DFT results

ZrO2:N in the monoclinic P21/c phase, N on 3.12% of the anion sublattice, compensating V_O on 1.56% of sites, in its most stable orientation for a coherent match to the (001) plane of the polar polymorph under +2% biaxial strain, Zr32O61N2 supercell; r2SCAN+rVV10 (remark: not checked against measurements); calculated band gap (counting any defect levels) 3.78 eV
gaseous SiF3(NHMe)⁻, doublet, anion of: trifluoro(methylamino)silane; ωB97X-D3(BJ) (remark: the ion is at best metastable); shortest Si-F distance (center to ligand) 1.655 Å; longest Si-F distance (center to ligand) 1.704 Å; Si-N distance 1.749 Å; smallest F-Si-F angle 93 degrees; largest F-Si-F angle 168 degrees; smallest F-Si-N angle 92 degrees
amorphous InGaZnO4, O atom (bonded to 2 Ga and 1 Zn; 3.42 Å from the defect) at an O vacancy (charge +2; the missing O was bonded to 1 Ga and 2 Zn; nearest metals Zn at 1.9 Å, Ga at 2.1 Å, Zn at 2.6 Å, Zn at 2.8 Å and Zn at 3.3 Å); r²SCAN (remark: not checked against measurements; a learned potential made the glass; without the cell's charged background, about 0.2 eV higher per unit of positive charge; with the core hole its sign may differ); initial-state O 1s binding-energy shift (relative to its element's mean in the defect-free film) 0.27 eV; initial-state O 1s binding-energy shift (relative to the same atom without the defect) 0.17 eV
ordered Hf0.5Zr0.5O2 in Pc, complex formed by the O self-interstitial and the O self-interstitial, polar orthorhombic phase, Hf and Zr in alternate (001) planes, charge -1, spin 1/2, about C1 symmetry, nucleus: Hf with 7 O at 2.06 to 2.24 Å, 2.06 Å from the atom with the most spin; r2SCAN on HSE06 geometries (remark: this charge is never the stable one; the isotropic part lacks core polarization); isotropic ¹⁷⁷Hf hyperfine coupling a -11.5 MHz; axial ¹⁷⁷Hf hyperfine coupling b (A∥ = a + 2b) -0.41 MHz
gas-phase dissociative ionization e⁻ + C6H5Cl → C6H4Cl⁺ (SMILES Clc1[c]cccc1) + H + 2 e⁻, parent molecule: chlorobenzene; ωB97M-V//ωB97X-D3(BJ); thermochemical threshold energy at 0 K 13.44 eV
Hf-doped SrTiO3 perovskite (1 Hf replacing Ti per 8 f.u.), stress-free, space group R3, pseudocubic axes a ≤ b ≤ c; r2SCAN+rVV10 (remark: this method missed its lab check; the cell is polar, so this may be a frozen ferroelectric's response; omits the quantum motion that keeps real SrTiO3 non-polar); soft-mode frequency along a 57 cm-1; soft-mode frequency along b 57 cm-1; soft-mode frequency along c 57 cm-1; soft-mode share of the ionic permittivity along a 0.11; soft-mode share of the ionic permittivity along b 0.11; soft-mode share of the ionic permittivity along c 0.11
the gas-phase dissociative ionization e⁻ + BF3(NCMe) → BF2(NCMe) + F⁺ + 2 e⁻, NCMe: acetonitrile; r2SCAN-D4//ωB97X-D3(BJ) (remark: not checked against measurements); thermochemical threshold energy at 0 K 23.17 eV
gaseous Nb(NtBu)Cl2⁻, triplet, anion of: (tert-butylimido)dichloroniobium; ωB97X-D3(BJ) (remark: a ground state's spin is unsure); zero-point energy 3.486 eV